According to r²SCAN, a Se-on-Br substitution (2-fold site) in orthorhombic InCdBr3 (Pnma, orthorhombic) (substitution level 1/24) has a substitutional energy of 1.45 eV. At the OFR2 level, Ge substituting for Ga in TlSe-type InGaTe2 (I4/mcm) (1 in 8) (remark: doubtful: it includes the strain energy of another functional's geometry) shows a substitutional energy of 1.07 eV.